According to r²SCAN, LaRhAg (Cmcm) has a plasma frequency of 3.43 eV, a rms Fermi velocity of 4.45 ×10⁵ m/s, a resistivity times mean free path of 20.2 ×10⁻¹⁶ Ω m², a lowest plasma frequency of 2.69 eV, a highest plasma frequency of 4.24 eV and a resistivity times mean free path along best axis of 14.8 ×10⁻¹⁶ Ω m².
At the r2SCAN shifted to the HSE06 gap level, MgCa<sub>2</sub>TeO<sub>6</sub> (C2/m) shows a refractive index at long wavelengths of 1.83, an electronic permittivity of 3.34, a refractive index at 589 nm of 1.85, a birefringence at long wavelengths of 0.019, a birefringence at 589 nm of 0.020 and a Abbe number of 50.
At the r²SCAN level, ScCu<sub>6</sub>O<sub>8</sub> (Fm-3m) shows a colour CIELAB (L*) of 52, a colour CIELAB (a*) of -3, a colour CIELAB (b*) of -2 and a colour CIELAB (C*) of 4.
At the r²SCAN level, RuZr<sub>5</sub>Sb<sub>3</sub> (P6<sub>3</sub>/mcm) shows an electrons per atom (filled shells, Zr 4d) of 3.2, a band centre from the Fermi level (filled shells, Zr 4d) of -2.21 eV, an electrons per atom (filled shells, Ru 4d) of 7.3, a band centre from the Fermi level (filled shells, Ru 4d) of -2.48 eV, an electrons per atom (filled shells, Sb 5s) of 1.5 and a band centre from the Fermi level (filled shells, Sb 5s) of -10.33 eV.
According to r2SCAN shifted to the HSE06 gap, CaNb(BO3)2 (R-3) has a refractive index at 589 nm (across c) of 2.20 and a refractive index at 589 nm (along c) of 1.85.
According to HSE06, Zn<sub>2</sub>MgTeO<sub>6</sub> (C2/c) has a calculated band gap of 3.6 eV.
According to r²SCAN, AuCuTa<sub>2</sub> (P4mm) has a resistivity times mean free path along worst axis of 15.7 ×10⁻¹⁶ Ω m².
At the r²SCAN level, uranium dodecaboride (Fm-3m) shows a net moment of 0.0 μB per atom.
At the r2SCAN+rVV10 level, PuPa<sub>2</sub>Tl<sub>3</sub>Te<sub>6</sub> (C2/m) shows a band centre from the valence band top (filled shells, Te 5p) of -3.23 eV.
At the r²SCAN level, SnGaPd<sub>4</sub>Mn<sub>2</sub> (R-3m) shows a calculated band gap of 0.0 eV.
According to r2SCAN+U, CoMgTeO<sub>6</sub> (P312) has a distance to the next valence band of its spin of 0.09 eV.
At the r2SCAN+rVV10 level, Ca<sub>2</sub>CN<sub>2</sub>I<sub>2</sub> (C2/m) shows an electron mass (at 2° from the normal to the bc plane) of 0.54 m_e, an electron mass (along b) of 2.2 m_e and an electron mass (at 2° from c) of 2.8 m_e.